{"formula": "o-HfO2", "sg": "#29", "case": "C at the O position next to Ti at the Hf position, most stable configuration of each charge state", "xc": "DD-r²SCAN", "remark": "the pair may not be bound; its two charges lie on unlike sites or axes; not checked against measurements", "triple acceptor level (2-/3-) above Ev [eV]": 5.36, "dε(-2/-3)/dP, referenced to the VBM [meV/GPa]": 42, "pressure coefficient of EC − ε(-2/-3) [meV/GPa]": -31}
{"formula": "ordered Ge0.25Si0.75", "sg": "#115", "case": "Bi at the Ge position, alloy with an ordered atomic arrangement", "xc": "DD-RSH-CAM", "remark": "spin-orbit coupling matters here, and is left out; a less sure level; may be too deep; this method missed its lab check", "donor level (+/0) above Ev [eV]": 0.69, "donor level (+/0) below Ec [eV]": 0.20}
{"formula": "4H-SiC", "sg": "P63mc", "case": "In on C's site, on the 2b site with 4 Si neighbours at a mean 1.88 Å", "xc": "r²SCAN with HSE06 band edges", "remark": "the host's gap may be too narrow; this method missed its lab check", "double donor level (2+/+) above Ev [eV]": 1.16, "double donor level (2+/+) below Ec [eV]": 1.98, "donor level (+/0) above Ev [eV]": 1.78, "donor level (+/0) below Ec [eV]": 1.36, "acceptor level (0/-) above Ev [eV]": 2.22, "acceptor level (0/-) below Ec [eV]": 0.92}
{"formula": "β-Si3N4", "case": "H interstitial next to the H interstitial, most stable configuration of each charge state", "xc": "DFT-HSE06", "remark": "the pair may not be bound; not checked against measurements", "transition level (0/2-) above Ev [eV]": 5.04, "dε(0/-2)/dP, referenced to the VBM [meV/GPa]": 21, "pressure coefficient of EC − ε(0/-2) [meV/GPa]": -8}
{"formula": "Sn-doped puckered SnS monolayer, Sn on the S sublattice, free-standing", "xc": "r²SCAN+rVV10 with spin–orbit coupling", "remark": "an unsure charge correction; such values missed their lab check", "double acceptor level (-/2-) above Ev [eV]": 1.68, "double acceptor level (-/2-) below Ec [eV]": 0.11, "CTL (-1/-2) w.r.t. vacuum [eV]": -3.28}
{"formula": "bixbyite Dy2O3", "case": "B at the Dy position, lattice site of multiplicity 8 and Wyckoff letter a, bonded to 6 O, bond lengths averaging 2.28 Å", "xc": "DFT-HSE06", "remark": "the carriers may be the host's own; a charge may not be stable; the host's gap may be too narrow; 4f levels left out", "transition level (4+/3+) above Ev [eV]": 0.75, "transition level (4+/3+) below Ec [eV]": 4.72}
{"formula": "2H-AlN", "case": "C at the N position next to the H interstitial, most stable configuration of each charge state", "xc": "DFT-r2SCAN", "remark": "the pair may not be bound; not checked against measurements", "transition level (0/2-) above Ev [eV]": 3.88, "dε(0/-2)/dP, referenced to the VBM [meV/GPa]": 12, "pressure coefficient of EC − ε(0/-2) [meV/GPa]": 30}
{"formula": "a vacancy of S beside a vacancy of S in the same plane in free-standing monolayer 1T-PtS2", "xc": "DFT-HSE06", "remark": "such values missed their lab check", "donor level (+/0) above Ev [eV]": 0.74, "donor level (+/0) below Ec [eV]": 1.95, "CTL (+1/0) w.r.t. vacuum [eV]": -6.28, "acceptor level (0/-) above Ev [eV]": 2.09, "acceptor level (0/-) below Ec [eV]": 0.60, "CTL (0/-1) w.r.t. vacuum [eV]": -4.92}
{"formula": "ZrO2", "sg": "#29", "case": "Pd at the Zr position", "xc": "DD-RSH-CAM", "remark": "less sure for a partly filled d or f shell", "triple acceptor level (2-/3-) above Ev [eV]": 4.50, "triple acceptor level (2-/3-) below Ec [eV]": 1.97, "transition level (3-/4-) above Ev [eV]": 5.09, "transition level (3-/4-) below Ec [eV]": 1.38}
{"formula": "diamond cubic Si", "sg": "#227", "case": "Hf interstitial, most stable configuration of each charge state", "xc": "DFT-r2SCAN", "remark": "the spin is unsure", "double donor level (2+/+) above Ev [eV]": 0.09, "dε(+2/+1)/dP, referenced to the VBM [meV/GPa]": -15, "pressure coefficient of EC − ε(+2/+1) [meV/GPa]": -3, "measured": "Si (Fd-3m): defect level above the valence band = 0.32 eV (single crystal, for Hf, double donor, interstitial, DLTS)"}
{"formula": "N_O in amorphous In-Ga-Zn-O (In:Ga:Zn = 2:1:1)", "case": "on a threefold-coordinated O site with In neighbors at 2.02, 2.06 and 2.12 Å in the pristine host", "xc": "DFT-HSE06", "remark": "a learned potential made the glass; not checked against measurements, and a related check on crystals missed; one site in one model", "transition level (+/-) above Ev [eV]": 1.65}
{"formula": "zinc-blende Si0.5Ge0.5", "case": "Ge monovacancy next to the F interstitial, ordered alloy, ground-state structure in each charge state", "xc": "DFT-r2SCAN", "remark": "the spin is unsure; one charge would lose its carrier to a band; not checked against measurements", "double acceptor level (-/2-) above Ev [eV]": 0.83, "dε(-1/-2)/dP, referenced to the VBM [meV/GPa]": -4, "pressure coefficient of EC − ε(-1/-2) [meV/GPa]": -14}
{"formula": "ordered Hf0.5Zr0.5O2", "sg": "#2", "case": "C at the Hf position, alloy with an ordered atomic arrangement", "xc": "r²SCAN with HSE06 band edges", "remark": "a charge may not be stable; the host's gap may be too narrow", "double acceptor level (-/2-) above Ev [eV]": 4.55, "double acceptor level (-/2-) below Ec [eV]": 0.82}
{"formula": "N_O in amorphous In-Ga-Zn-O (In:Ga:Zn = 3:1:1)", "case": "on a threefold-coordinated O site with In neighbors at 2.09, 2.12 and 2.15 Å in the pristine host", "xc": "DFT-HSE06", "remark": "a learned potential made the glass; not checked against measurements, and a related check on crystals missed; one site in one model", "transition level (+/-) above Ev [eV]": 1.93}
{"formula": "antimony adatom on free-standing single-layer 1T-HfSe2", "xc": "DFT-HSE06", "remark": "such values missed their lab check", "double donor level (2+/+) above Ev [eV]": 0.23, "double donor level (2+/+) below Ec [eV]": 1.13, "CTL (+2/+1) w.r.t. vacuum [eV]": -5.90, "donor level (+/0) above Ev [eV]": 0.87, "donor level (+/0) below Ec [eV]": 0.49, "CTL (+1/0) w.r.t. vacuum [eV]": -5.26}
{"formula": "2H-MoS2", "sg": "#194", "case": "Br at the S position", "xc": "DD-RSH-CAM", "remark": "a charge may not be stable; this method missed its lab check", "acceptor level (0/-) above Ev [eV]": 1.36, "acceptor level (0/-) below Ec [eV]": 0.10}
{"formula": "Zn-doped puckered SnSe monolayer, Zn on the Sn sublattice, free-standing", "xc": "DFT-HSE06", "remark": "the defect holds the carrier little better than the perfect sheet does; one charge is never the lowest in HSE06 (negative U); such values missed their lab check", "acceptor level (0/-) above Ev [eV]": 1.67, "acceptor level (0/-) below Ec [eV]": -0.07, "CTL (0/-1) w.r.t. vacuum [eV]": -3.10}
{"formula": "ordered In0.75Al0.25As", "sg": "#215", "case": "Cr interstitial, alloy with an ordered atomic arrangement", "xc": "DFT-HSE06", "remark": "a lower state may be missing; spin-orbit coupling matters here, and is left out; less sure for a partly filled d or f shell; a charge may not be stable; this method missed its lab check", "double donor level (2+/+) above Ev [eV]": 0.09, "double donor level (2+/+) below Ec [eV]": 0.95}
{"formula": "single Ni atom adsorbed on a suspended 2H-WSe2 monolayer", "xc": "r²SCAN+rVV10", "remark": "such values missed their lab check", "donor level (+/0) above Ev [eV]": -0.13, "donor level (+/0) below Ec [eV]": 1.83, "CTL (+1/0) w.r.t. vacuum [eV]": -5.48}
{"formula": "YAl3N4", "sg": "Cm", "case": "Ru on Al's site, an ordered alloy, on the 2a site with 4 N neighbours at a mean 1.95 Å", "xc": "DFT-HSE06", "remark": "less sure for a partly filled d or f shell; the host's gap may be too narrow", "triple donor level (3+/2+) above Ev [eV]": 0.37, "triple donor level (3+/2+) below Ec [eV]": 3.37, "double donor level (2+/+) above Ev [eV]": 0.86, "double donor level (2+/+) below Ec [eV]": 2.88, "donor level (+/0) above Ev [eV]": 1.92, "donor level (+/0) below Ec [eV]": 1.82}
{"formula": "a vacancy of Sn beside a vacancy of S in free-standing monolayer 1T-SnS2", "xc": "r²SCAN+rVV10", "remark": "one charge is never the lowest in HSE06 (negative U); an unsure charge correction; such values missed their lab check", "double acceptor level (-/2-) above Ev [eV]": 2.04, "double acceptor level (-/2-) below Ec [eV]": -0.09, "CTL (-1/-2) w.r.t. vacuum [eV]": -5.07}
{"formula": "β-Ga2O3", "sg": "#12", "case": "Cr at the Ga position, Ga site type: 6 × O at mean 2.00 Å, spin polarization 2 μB at q = +1 and 3 μB at q = 0", "xc": "DD-r²SCAN", "donor level (+/0) above Ev [eV]": 1.46, "donor level (+/0) below Ec [eV]": 4.08}
{"formula": "cristobalite-like GeSe2", "sg": "I-42d", "case": "interstitial B", "xc": "G0W0 from r²SCAN + r²SCAN+rVV10 relaxation energies", "remark": "a lower state may be missing; the guest may have taken a host atom's site; not converged with the cell's size; not checked against measurements", "double donor level (2+/+) above Ev [eV]": 0.48, "donor level (+/0) above Ev [eV]": 1.20}
{"formula": "Si2N2O", "sg": "#36", "case": "Si monovacancy, total magnetic moment 1 μB for q = -1 and 0 μB for q = -2, metastable configuration at q = -2", "xc": "DFT-HSE06", "remark": "one charge is never the lowest (negative U)", "double acceptor level (-/2-) above Ev [eV]": 2.51, "double acceptor level (-/2-) below Ec [eV]": 4.09}
{"formula": "substitutional N at the O site in amorphous InGaZnO4", "case": "O site, pre-defect nearest-neighbor distances 2.06 Å (In), 2.16 Å (Zn), 2.21 Å (In), 2.24 Å (In)", "xc": "DFT-r2SCAN", "remark": "a learned potential made the glass; not checked against measurements, and a related check on crystals missed; one site in one model; includes a lasting rearrangement of the glass", "transition level (+/-) above Ev [eV]": 0.33}
{"formula": "tetragonal PbTiO3", "sg": "#99", "case": "Mo at the Pb position", "xc": "DD-RSH-CAM", "remark": "less sure for a partly filled d or f shell", "transition level (4+/3+) above Ev [eV]": 0.95, "transition level (4+/3+) below Ec [eV]": 2.93, "triple donor level (3+/2+) above Ev [eV]": 1.78, "triple donor level (3+/2+) below Ec [eV]": 2.10}
{"formula": "cuprite Cu2O", "case": "H interstitial, most stable configuration of each charge state", "xc": "DFT-HSE06", "remark": "not checked against measurements", "donor level (+/0) above Ev [eV]": 0.78, "dε(+1/0)/dP, referenced to the VBM [meV/GPa]": -46, "pressure coefficient of EC − ε(+1/0) [meV/GPa]": 70}
{"formula": "bixbyite In2O3", "sg": "#206", "case": "Ga at the In position, In site type: 6 × O at mean 2.18 Å, spin polarization 1 μB at q = +1 and 0 μB at q = 0", "xc": "DFT-HSE06", "remark": "the host itself traps this carrier about as well", "donor level (+/0) above Ev [eV]": 0.24, "donor level (+/0) below Ec [eV]": 2.36}
{"formula": "an extra Al atom in hydrogenated amorphous silicon carbide (SiC:H) with 42% H", "case": "mean over cells' lowest sites", "xc": "DFT-r2SCAN", "remark": "not checked against measurements; the glass is a bond-switching model", "donor level (+/0) above Ev [eV]": 1.25}
{"formula": "monoclinic As2Se3", "case": "Hf at the As position, Wyckoff position 4e, coordinated by 3 Se at 2.42 Å on average", "xc": "DFT-HSE06", "remark": "spin-orbit coupling matters here, and is left out; less sure for a partly filled d or f shell; a charge may not be stable; this method missed its lab check", "donor level (+/0) above Ev [eV]": 1.41, "donor level (+/0) below Ec [eV]": 0.64, "acceptor level (0/-) above Ev [eV]": 1.63, "acceptor level (0/-) below Ec [eV]": 0.43, "double acceptor level (-/2-) above Ev [eV]": 1.80, "double acceptor level (-/2-) below Ec [eV]": 0.25}
{"formula": "paired molybdenum and tellurium vacancies on adjacent sites in freestanding monolayer 2H-MoTe2", "xc": "r²SCAN+rVV10 with spin–orbit coupling", "remark": "such values missed their lab check", "double acceptor level (-/2-) above Ev [eV]": 1.24, "double acceptor level (-/2-) below Ec [eV]": -0.21, "CTL (-1/-2) w.r.t. vacuum [eV]": -3.70}
{"formula": "2H-WS2", "sg": "#194", "case": "Au interstitial", "xc": "G0W0 from r²SCAN + r²SCAN+rVV10 relaxation energies", "remark": "a lower state may be missing; spin-orbit coupling matters here, and is left out; less sure for a partly filled d or f shell; a charge may not be stable; not converged with the cell's size; not checked against measurements", "donor level (+/0) above Ev [eV]": 1.28, "acceptor level (0/-) above Ev [eV]": 1.38}